DFT results

| compound | system | theory | remark | result |
|---|---|---|---|---|
| cyclo[CCHCHCHCH]* → cyclo[CCCHCHCH]* + H* on Mo(111) | - | RPBE//rev-vdW-DF2 | - | activation barrier from the adsorbed reactant 0.62 eV |
| the reaction cymene* → cyclo[C(CH(CH3)2)CHCHC(CH2)CHCH]* + H* on Ru(0001) | cymene: p-cymene | RPBE//rev-vdW-DF2 | - | activation barrier from the adsorbed reactant 0.25 eV; energy of the transition state relative to the gas-phase reactant 0.13 eV |
| CH* → C* + H* on I-precovered Rh(111) (6.0 I atoms/nm²) | surface cell area 1.01 nm² | rev-vdW-DF2 | this method missed its lab check on clean surfaces' barriers | activation barrier from the adsorbed reactant 1.37 eV; reverse activation barrier from the separately adsorbed products 0.67 eV; energy of the transition state less that on the clean surface, both relative to the gas 0.85 eV |
| the reaction SiH2Br2* → SiHBr2* + H* on Si-terminated tetragonal MoSi2(112) | - | RPBE//rev-vdW-DF2 | the reactant is unbound in this method, so this means little | activation barrier from the adsorbed reactant 0.43 eV |
| the reaction CH2CH* → CH2C* + H* on Si-terminated C49-TiSi2(021) (axes a < c < b) | - | RPBE//rev-vdW-DF2 | - | activation barrier from the adsorbed reactant 0.85 eV |
| TiHNCl* dissociation to TiNCl* + H* on the TiN(100) surface exposing both N and Ti | - | rev-vdW-DF2 | this method missed its lab check | activation barrier from the adsorbed reactant 1.61 eV |